Calculated properties

Zn4Mg3O7 [Imm2, no. 44], neutral vacant Zn site (site 1 of 2), 28-atom cell, chemical potentials of the pure elements by r2SCAN → formation energy 6.41 eV
ordered RbNa0.5Li0.5CuAs [Pm, no. 6] by AM05 (remark: doubtful: it includes the strain energy of another functional's geometry) → enthalpy of mixing ΔH_mix from the P21/m end members RbNaCuAs and RbLiCuAs 14.45 meV per atom
ZrSc2N3 [Immm, no. 71], (001) surface plane, film thickness 9.5 Å by HSE06 → average DOS within approximately ±0.2 eV of the Fermi level 0.271 states/eV per atom
GaMnMg14 [P-6m2, no. 187], neutral N in an interstitial position, 48-site supercell by PBEsol → average DOS within approximately ±0.4 eV of the Fermi level 0.444 states/eV per atom, spin polarization near the Fermi level -18.96 %, maximum local spin moment 3.840 μ_B
Co3Si [I4/mcm, no. 140] by HSEsol → net spin moment 1.18 μ_B/atom
Mg2B [P-3m1, no. 164], substitutional Al on the B site, 1 in every 18 substituted by MACE-MPA-0 (machine-learned potential) → ΔE_sub 1.79 eV
ordered GaP0.4As0.2Sb0.4 [C2, no. 5], substitutional Si on the P site (site 1 of 2), 1 in every 6 substituted by r2SCAN → computed widest DOS gap near the Fermi level EF 0.555 eV, computed ε(lowest unoccupied) − ε(highest occupied) 0.000 eV
Hf2Ta2C3N [Pmmm], neutral Ta-on-Hf antisite (next to 4 C and 2 N), 32-atom cell by r²SCAN+SOC → average DOS within approximately ±0.4 eV of the Fermi level 0.245 states/eV per atom
ordered Ta2CSe0.5S1.5 [Pm, no. 6] by OFR2 (remark: doubtful: it includes the strain energy of another functional's geometry) → enthalpy of mixing ΔH_mix from the R-3m end members Ta2CS2 and Ta2CSe2 0.607 meV per atom
RhCr [Cmmm, no. 65] by PBEsol → average DOS within approximately ±0.2 eV of the Fermi level 1.021 states/eV per atom, ⟨vF⟩ 2.740 10⁵ m/s, G_Hill 80.80 GPa, Hill-averaged Young's modulus 221.3 GPa, polycrystalline Poisson's ratio ν (Hill average) 0.369, vL (polycrystal) 6.144 km/s
SrCaIn2Al2Se8 [P422] by r2SCAN → hole effective mass mh* harmonically averaged over directions 0.782 m₀
dihafnium sulfide [P63/mmc, no. 194], (10-11) surface plane, film thickness 5.6 Å by r2SCAN → surface energy γ 2.03 J/m2